DFT results

We ran HSE06+D3 on CsBe2Al2SbTe4 (P-421m, tetragonal) and found that its total magnetic moment per atom is 0.00 μ_B/atom.

We ran PBE0 on Zr2W2C3 (C2/m, monoclinic) and found that its total magnetic moment per atom is 0.00 μ_B/atom.